Calculated properties

1. Ga12RhY4 [Im-3m, cubic]: DFT (r2SCAN) real relative permittivity (n² − k²) at 633 nm -4.7, imaginary relative permittivity (2nk) at 633 nm 24
2. IrCo2Fe [P4/mmm, tetragonal]: DFT (r2SCAN) real relative permittivity (n² − k²) at 633 nm -9.7, imaginary relative permittivity (2nk) at 633 nm 29
3. SnIr4La2Ge3 [P-4m2, tetragonal]: DFT (r2SCAN) real relative permittivity (n² − k²) at 633 nm 1.3, imaginary relative permittivity (2nk) at 633 nm 16
4. SrZn3Sb3 [P63/m]: r²SCAN+rVV10 real relative permittivity (n² − k²) at 633 nm 8.7, imaginary relative permittivity (2nk) at 633 nm 3.2
5. Sc2Zn3Al3 [Pmmm]: DFT (r2SCAN) real relative permittivity (n² − k²) at 633 nm 0.68, imaginary relative permittivity (2nk) at 633 nm 21
6. Au2LaSb [Pmmn, orthorhombic]: DFT (r2SCAN) real relative permittivity (n² − k²) at 633 nm -1.6, imaginary relative permittivity (2nk) at 633 nm 15
7. ThRu2 [Fd-3m]: DFT (r2SCAN) real relative permittivity (n² − k²) at 633 nm -1.9, imaginary relative permittivity (2nk) at 633 nm 27
8. Au4Mg2Ba3 [C2/m, monoclinic]: DFT (r2SCAN) real relative permittivity (n² − k²) at 633 nm -9.1, imaginary relative permittivity (2nk) at 633 nm 12
9. ZnHf2N [Cmcm, orthorhombic]: DFT (r2SCAN) real relative permittivity (n² − k²) at 633 nm 3.7, imaginary relative permittivity (2nk) at 633 nm 22
10. PtZr6Se2 [P-62m, hexagonal]: DFT (r2SCAN) real relative permittivity (n² − k²) at 633 nm -0.89, imaginary relative permittivity (2nk) at 633 nm 25
11. GaZn4Au3Ba2 [P-4m2, tetragonal]: DFT (r2SCAN) real relative permittivity (n² − k²) at 633 nm -12, imaginary relative permittivity (2nk) at 633 nm 18
12. Ba2Pd4Ga3Si [P-4m2]: DFT (r2SCAN) real relative permittivity (n² − k²) at 633 nm -11, imaginary relative permittivity (2nk) at 633 nm 12
13. Zr3SbSe8 [R-3m, rhombohedral]: r²SCAN+rVV10 real relative permittivity (n² − k²) at 633 nm 9.9, imaginary relative permittivity (2nk) at 633 nm 11
14. In4Ni2La3 [C2/m, monoclinic]: DFT (r2SCAN) real relative permittivity (n² − k²) at 633 nm 2.6, imaginary relative permittivity (2nk) at 633 nm 22
15. Al2Ba [Fd-3m, cubic]: DFT (r2SCAN) real relative permittivity (n² − k²) at 633 nm -8.0, imaginary relative permittivity (2nk) at 633 nm 17
16. Zn2Ni6Sc3 [Im-3m, cubic]: DFT (r2SCAN) real relative permittivity (n² − k²) at 633 nm -13, imaginary relative permittivity (2nk) at 633 nm 36
17. ω-Nb: DFT (r2SCAN) real relative permittivity (n² − k²) at 633 nm -10, imaginary relative permittivity (2nk) at 633 nm 33
18. LaP [P63/mmc, hexagonal]: r²SCAN+rVV10 real relative permittivity (n² − k²) at 633 nm 10, imaginary relative permittivity (2nk) at 633 nm 6.0
19. La8AgSn2 [C2/m]: DFT (r2SCAN) real relative permittivity (n² − k²) at 633 nm -4.7, imaginary relative permittivity (2nk) at 633 nm 18
20. Ga3RhBa [Imma, orthorhombic]: DFT (r2SCAN) real relative permittivity (n² − k²) at 633 nm 6.1, imaginary relative permittivity (2nk) at 633 nm 28
21. NbTi3 [Pmmn, orthorhombic]: DFT (r2SCAN) real relative permittivity (n² − k²) at 633 nm 0.72, imaginary relative permittivity (2nk) at 633 nm 28
22. In2CaCs3Br9 [P-3m1, trigonal]: r²SCAN+rVV10 real relative permittivity (n² − k²) at 633 nm 2.4, imaginary relative permittivity (2nk) at 633 nm 0.95
23. Au2Ca4N [I4/mmm, tetragonal]: DFT (r2SCAN) real relative permittivity (n² − k²) at 633 nm -0.38, imaginary relative permittivity (2nk) at 633 nm 5.5
24. Zn4Co3 [I4/mmm, tetragonal]: DFT (r2SCAN) real relative permittivity (n² − k²) at 633 nm -5.4, imaginary relative permittivity (2nk) at 633 nm 18